Calculated properties

Formula; Space group; System; Theory; Remark; E_f [eV]
LuScS2Br2; -; Lu_Sc⁰ defect in a sheet, 36-atom supercell, referenced to the pure elements; BEEF-vdW; doubtful: it includes the strain energy of another functional's geometry; -0.36
La2Co3NiSi4; P-4m2; V_Co⁰ defect (site 3 of 3), 30-atom supercell, referenced to the pure elements; HSE06; doubtful: it includes the strain energy of another functional's geometry; 1.69
Hf2CSn; R-3m; neutral Hf vacancy, 28-atom cell, from the pure elements; PET-OMat-S (machine-learned potential); -; 3.46
Ti2VPd9; P4/mmm; v_Pd⁰ defect (site 4 of 4), 48-atom supercell, referenced to the pure elements; r2SCAN; doubtful: the run may have ended in a false, metastable or unconverged electronic or spin state; 2.09
KMnCl3; I4/mcm; V_K⁰ defect, 30-atom supercell, referenced to the pure elements; SevenNet-0 (machine-learned potential); -; 3.41
Fe4Rh4Ni5; P-1; V_Ni⁰ defect (next to 5 Fe, 4 Ni and 3 Rh), 26-atom supercell, referenced to the pure elements; MACE-MPA-0 (machine-learned potential); -; 1.64
SrMgPt2Zn; I-4m2; Zn_Mg⁰ defect, 25-atom supercell, referenced to the pure elements; MACE-MPA-0 (machine-learned potential); -; 0.41
CsRbAuP; P2_1/m; V_Rb⁰ defect, 32-atom supercell, referenced to the pure elements; PBEsol; -; 0.99
WTi2SnS8; C2/m; V_Ti⁰ defect, 36-atom supercell, referenced to the pure elements; r²SCAN+SOC; doubtful: it includes the strain energy of another functional's geometry; 5.94
Y2Pt2Bi; P4/mbm; Y_Pt⁰ defect, 30-atom supercell, referenced to the pure elements; r²SCAN+SOC; doubtful: it includes the strain energy of another functional's geometry; 2.54
Zr4FeGa; P4/mcc; neutral Ga interstitial, 24-atom cell, from the pure elements; r2SCAN; -; 0.02
Sr3SSe2; Immm; V_S⁰ defect, 30-atom supercell, referenced to the pure elements; r2SCAN; -; 5.32
Cs2GeSe4; P-1; V_Cs⁰ defect (site 2 of 2), 28-atom supercell, referenced to the pure elements; PBEsol; -; 3.48
ScRh4Ga3; Pmmm; V_Rh⁰ defect (next to 4 Ga and 4 Sc), 32-atom supercell, referenced to the pure elements; PBEsol; -; 1.71
Nb12MoAl3; Pmmm; V_Nb⁰ defect (site 1 of 5), 32-atom supercell, referenced to the pure elements; r2SCAN; -; 3.25
In2Ga3P3S3; Pm; V_S⁰ defect (2-fold site), 33-atom supercell, referenced to the pure elements; r2SCAN; -; 1.36
ZrPd14Bi; P4/mmm; V_Pd⁰ defect (site 2 of 5), 32-atom supercell, referenced to the pure elements; r2SCAN; -; 1.06
stillwellite-type SrBPO5; -; V_O⁰ defect (next to 1 P), 24-atom supercell, referenced to the pure elements; TPSS; doubtful: it includes the strain energy of another functional's geometry; 4.09
WIr7; Fm-3m; V_Ir⁰ defect (next to 10 Ir and 2 W), 32-atom supercell, Ir-rich conditions; LAK; doubtful: it includes the strain energy of another functional's geometry; 1.94
TaMo3; P4/mmm; neutral Ta-on-Mo antisite (site 2 of 4), 32-atom cell, Mo-rich; r2SCAN; -; -0.09
CsMg2Zn2As3; P-4m2; Cs_i⁰ defect, 32-atom supercell, referenced to the pure elements; r²SCAN+D3(BJ); -; 5.84
ordered Sn0.5Ge0.2Si0.3; Imm2; V_Ge⁰ defect (site 1 of 2), 30-atom supercell, referenced to the pure elements; LDA; doubtful: it includes the strain energy of another functional's geometry; 1.23
Ga6AlAs7; R3; V_As⁰ defect (site 3 of 3), 42-atom supercell, referenced to the pure elements; PBEsol; -; 3.26
Te2As2Se; -; V_As⁰ defect in a sheet, 60-atom supercell, referenced to the pure elements; PET-OMAD-S (machine-learned potential); -; 0.69
Y3WO7; C222_1; Y_W⁰ defect, 44-atom supercell, referenced to the pure elements; WC; doubtful: it includes the strain energy of another functional's geometry; -5.16
Rh4CuZn3; I4/mmm; neutral Rh-on-Cu antisite, 32-atom cell, from the pure elements; PBEsol; -; 0.11
Cu4Hf3Sn4; I-42m; V_Cu⁰ defect, 33-atom supercell, referenced to the pure elements; PBEsol; -; 1.28
Pt2Cu5Ge; Pbam; Cu_Pt⁰ defect, 32-atom supercell, referenced to the pure elements; r2SCAN; -; 0.95
V8Zn; I4/mmm; neutral V vacancy (next to 12 V and 2 Zn), 27-atom cell, Zn-rich; HSE06; doubtful: it includes the strain energy of another functional's geometry; 2.63
In3Ga3As4Sb2; Pm; neutral Ga vacancy (site 3 of 3), 24-atom cell, from the pure elements; MS-PBEl; doubtful: it includes the strain energy of another functional's geometry; 1.79
La3RhPt2Sn3; P31m; V_Sn⁰ defect, 27-atom supercell, referenced to the pure elements; HSE06; doubtful: it includes the strain energy of another functional's geometry; 2.66
Sr2AuZn4Sn3; P-4m2; neutral Zn vacancy (site 3 of 3), 30-atom cell, from the pure elements; r²SCAN+SOC; doubtful: it includes the strain energy of another functional's geometry; 0.57